DFT results

HfIr5Cd4 [P4/mmm]
functional: LAK
DOS near E_F (about ±0.2 eV): 0.431 states/eV per atom

Ti4MgSiC2 [P-6m2]
functional: MS1
DOS near E_F (about ±0.2 eV): 0.446 states/eV per atom

TlSnBi [I4mm]
functional: GGA-PBEsol
DOS near E_F (about ±0.2 eV): 0.583 states/eV per atom
mean magnitude of the group velocity on the Fermi surface: 9.177 10⁵ m/s

2H-niobium disulfide, +2.25% biaxial strain in the (0001) plane
functional: N12
DOS near E_F (about ±0.2 eV): 1.024 states/eV per atom

ScTi2MnO6 [R3]
functional: GGA-PBEsol
DOS near E_F (about ±0.2 eV): 0.391 states/eV per atom
DOS spin polarization near E_F: -98.35 %
largest on-site spin moment: 4.237 μB

AgSnBi2Te4 [P2/m], at 2 GPa
functional: r²SCAN
remark: doubtful
DOS near E_F (about ±0.2 eV): 0.555 states/eV per atom

Hf4CrC2N3 [I4mm], on the lattice of Ti4CrC2N3
functional: GGA-PBEsol
DOS near E_F (about ±0.2 eV): 0.378 states/eV per atom
DOS spin polarization near E_F: 13.20 %
largest on-site spin moment: 0.802 μB

Ga3Te4 [C2/m]
functional: r²SCAN
DOS near E_F (about ±0.2 eV): 0.233 states/eV per atom